crystal & space group & case & functional & result \\
\hline
TaVO$_{5}$ & P4/n & (001) face, on: anion & r2SCAN+U & E$_{ads}$(H) on an anion -0.79 eV \\
V$_{2}$Te$_{3}$ & C2/m & - & r2SCAN+rVV10 & magnetic moment 0.81 μB per atom \\
OsIr$_{2}$ & I4/mmm & - & r2SCAN+rVV10 & magnetic moment 0.00 μB per atom \\
CsBa$_{2}$PCl$_{2}$ & P6$_{3}$/mmc & - & r2SCAN+rVV10 & compression modulus 26 GPa \\
ordered Ta$_{0.75}$Nb$_{0.25}$MnCo$_{2}$Sb$_{2}$ & C2 & - & r2SCAN meta-GGA & mean atomic volume 17.1 A^3/atom \\
Pd2Ag & I4/mmm & - & r2SCAN meta-GGA & mean atomic volume 15.6 A^3/atom \\
KEuF$_{4}$ & Pnma & - & r2SCAN meta-GGA & degree of elongation of the equilibrium particle shape 1.05; Wulff shape flatness 1.07; dominant facet family's share of the equilibrium crystal shape (ECS) area 30 %; area-weighted mean surface energy from the Wulff construction 0.52 J/m2; formation energy of a 5 nm nanoparticle -3.639 eV atom⁻¹; Wadell sphericity of the Wulff polyhedron 0.93 \\
BaSr$_{6}$GdMg$_{8}$O$_{16}$ & Pm & - & r2SCAN meta-GGA & mean atomic volume 13.9 A^3/atom \\
KHg2AlTe4 & I-42m & - & r2SCAN+rVV10 & magnetic moment 0.00 μB per atom \\
Zr$_{5}$Te$_{4}$ & I4/m & - & r2SCAN meta-GGA & formation energy from the elements -0.96 eV atom⁻¹ \\
Mg$_{2}$CuSi & P6$_{3}$/mmc & - & optB88-vdW & crystal density 3.19 g/cc; formation energy with respect to competing phases 182 meV atom⁻¹; electronic DOS g(E$_{F}$) 0.31 per eV per atom \\
ScHf$_{2}$Ti$_{6}$N$_{11}$ & Cm & - & r2SCAN meta-GGA & crystal density 6.33 g/cc; formation energy with respect to competing phases 47 meV atom⁻¹; electronic DOS g(E$_{F}$) 0.24 per eV per atom \\